Computed values

low-density amorphous InGaZnO₄ (5.24 g/cm³), Zn atom (neighbours O at 1.93, 1.95 and 2.03 Å; H at 1.85 Å; nearest metal In at 2.96 Å; 1.85 Å from the defect) at an O vacancy holding one H (charge +1; as H on metal; the missing O was bonded to 1 In and 2 Zn; nearest metals In at 1.9 Å, Zn at 2.2 Å, Zn at 2.3 Å, Zn at 3.3 Å and In at 4.1 Å) | r2SCAN ΔSCF (remark: not checked against measurements; a learned potential made the glass; includes a lasting rearrangement of the glass; without the cell's charged background, about 0.2 eV higher per unit of positive charge) | ΔBE(Zn 2p) relative to the Zn mean in the defect-free film 0.16 eV